K2NiO2 in I4/mmm, (110) surface, 8.3 Å film
functional: PBEsol
electron affinity (EA): 3.09 eV

hexagonal Y<sub>2</sub>CS in P6<sub>3</sub>/mmc, #194, (11-20) facet, film thickness 7.3 Å
functional: LDA
electron affinity (EA): 2.73 eV

monoclinic NbVO<sub>5</sub> (niobium vanadium oxide) in P2<sub>1</sub>/m, #11, (010) facet, film thickness 3.7 Å
functional: r2SCAN
electron affinity (EA): 4.82 eV

tetragonal Ga<sub>3</sub>Al<sub>2</sub>As<sub>5</sub> (gallium aluminum arsenide) in I-4m2, #119, (100) facet, film thickness 8.0 Å
functional: HSE03
electron affinity (EA): 3.89 eV

monoclinic CoSeBr in C2/m, #12, 2D sheet, 4 layers thick
functional: HISS
electron affinity (EA): 4.37 eV

tetragonal CuAlSe<sub>2</sub> (copper aluminum selenide) in P4<sub>2</sub>/m, #84, (101) facet, film thickness 16.7 Å
functional: PBEsol
electron affinity (EA): 3.77 eV

orthorhombic HgZn<sub>4</sub>S<sub>4</sub>Se in Imm2, #44, (100) facet, film thickness 7.8 Å
functional: PBEsol+D3(BJ)
electron affinity (EA): 3.81 eV

monoclinic Hf<sub>3</sub>Ti<sub>2</sub>S<sub>5</sub>Se<sub>5</sub> in Cm, #8, 2D sheet, 2 layers thick
functional: rVV10
electron affinity (EA): 5.59 eV

tetragonal Sr<sub>2</sub>CoTcO<sub>6</sub> (strontium cobalt technetium oxide) in I4/m, #87, (100) facet, film thickness 5.5 Å
functional: N12
remark: not the ground state
electron affinity (EA): 3.55 eV

Ga5As2Sb3 in I-4m2, (100) surface, 6.3 Å film
functional: HSEsol
electron affinity (EA): 4.53 eV

Ba<sub>2</sub>AuP (barium gold phosphide), (110)-oriented slab, thickness: approx. 8 Å, indexing: ordered cell, substitution: As for outermost P
functional: PBEsol+D3
electron affinity (EA): 2.80 eV

triclinic Cs<sub>2</sub>Hg<sub>3</sub>Ge<sub>2</sub>S<sub>8</sub> in P-1, #2, (110) facet, film thickness 8.0 Å
functional: TM
electron affinity (EA): 3.49 eV

Fr<sub>2</sub>PtI<sub>6</sub> (francium platinum iodide), (111)-oriented slab, thickness: approx. 13 Å, indexing: ordered cell, substitution: Rb for outermost Fr
functional: HSE06
electron affinity (EA): 4.60 eV

orthorhombic SrCaHgAs<sub>2</sub> (strontium calcium mercury arsenide) in Cmc2<sub>1</sub>, #36, (110) facet, film thickness 12.7 Å
functional: r2SCAN
electron affinity (EA): 2.38 eV

Cs2AgAuTe2 in P-6m2, (11-20) surface, 4.7 Å film
functional: TASK
electron affinity (EA): 0.76 eV

GaAl2B2As5 in R3m, (11-20) surface, 7.5 Å film
functional: rev-vdW-DF2
electron affinity (EA): 4.17 eV

GaAlSe<sub>3</sub> (gallium aluminum selenide), 2D sheet
functional: r2SCAN+D3(BJ)-ATM
electron affinity (EA): 3.92 eV

trigonal Ca-Zn-Bi compound CaZn<sub>2</sub>Bi<sub>2</sub> in P-3m1, #164, (11-20) facet, film thickness 9.1 Å
functional: HSE06
electron affinity (EA): 3.08 eV

Ba<sub>2</sub>MgF<sub>6</sub> (barium magnesium fluoride), (100)-oriented slab, thickness: approx. 8 Å, indexing: ordered cell, substitution: Cl for outermost F
functional: HSE06
electron affinity (EA): 1.68 eV

orthorhombic SnGeO<sub>4</sub> in Pmmm, #47, (001) facet, film thickness 9.8 Å
functional: mTASK
electron affinity (EA): 4.36 eV

Al5NP3As in Imm2, (010) surface, 5.7 Å film
functional: HSE12
electron affinity (EA): 4.94 eV

YCuOSe in P4/nmm, (100) surface, 3.8 Å film
functional: r2SCAN
electron affinity (EA): 2.87 eV

SnGeTe<sub>2</sub>, 2D sheet
functional: HSE06
remark: doubtful
electron affinity (EA): 3.10 eV

AgCoCl3, neutral Cl vacancy (site 1 of 3) in a sheet, 20-atom cell
functional: PBEsol
remark: not the ground state
electron affinity (EA): 5.66 eV